| Crystal | Symmetry | System | observed | Functional | Result |
|---|---|---|---|---|---|
| zinc telluride | P6$_4$22 | Pb at the Zn position (PbZn), 1 out of 12 | undoped ZnTe (zincblende, F-43m): band gap 2.28 eV (300 K) | HSE06 | calculated largest energy gap near the Fermi level 1.083 eV; calculated energy gap between occupied and unoccupied states 1.083 eV |
| fluorite-type CoSi2 | Fm-3m | As substituting for Co, 1 in 8 | - | r2SCAN | mean density of states in a window of roughly ±0.4 eV centred on E$_F$ 0.208 states/eV per atom |